4H-silicon carbide, As-for-Si substitution adjacent to a vanadium-for-Si substitution, 4H polytype, charge 0, spin 1, on the hexagonal site of Si and the quasi-cubic site of Si, about Cs symmetry, nucleus: Si with 4 C at 1.84 to 1.90 Å, 3.09 Å from the atom with the most spin, mean of 2 alike by DD-PBE0 on HSE06 geometries (remark: the isotropic part lacks core polarization) -> isotropic hyperfine constant a(²⁹Si) -15.7 MHz, axial spin-dipolar term b of the ²⁹Si A-tensor (A∥ = a_iso + 2b) -0.84 MHz
diamond cubic silicon, Bi_Si–S_Si pair, charge 0, spin 1/2, about Cs symmetry, nucleus: Si with 4 Si at 2.34 to 2.36 Å, 5.82 Å from the atom with the most spin, mean of 2 alike by DD-PBE0 on HSE06 geometries (remark: probably depends on the cell's size; the isotropic part lacks core polarization) -> isotropic hyperfine constant a(²⁹Si) -18.8 MHz, axial spin-dipolar term b of the ²⁹Si A-tensor (A∥ = a_iso + 2b) -0.45 MHz
beta-silicon nitride (space group P6_3/m), C_N–Si_N pair, charge -1, spin 1/2, on the N site with 3 Si at a mean 1.73 Å and the N site with 3 Si at a mean 1.73 Å, about C1 symmetry, nucleus: Si with 3 N at 1.74 to 1.79 Å and 1 C at 1.86 Å, 2.79 Å from the atom with the most spin by HSE06 (remark: this charge is never the stable one; the isotropic part lacks core polarization) -> isotropic hyperfine constant a(²⁹Si) -13.1 MHz, axial spin-dipolar term b of the ²⁹Si A-tensor (A∥ = a_iso + 2b) -4.74 MHz